1. tetragonal CrNi6Zn (P4/mmm, tetragonal): DFT-r2SCAN shear modulus 94.2 GPa, Young's modulus 243 GPa, Poisson ratio 0.29, density 8.91 g/cm³, hydrostatic bulk modulus 195 GPa, universal anisotropy index 0.78
2. triclinic In4Sn3O12 (P1, triclinic): DFT-r2SCAN shear modulus 66.9 GPa, Young's modulus 179 GPa, Poisson ratio 0.34, density 7.24 g/cm³, hydrostatic bulk modulus 180 GPa, universal anisotropy index 0.83; vs lab value: In4Sn3O12 (rhombohedral, fluorite-related, R-3): density = 7.3 g/cm³ (theoretical (X-ray) density)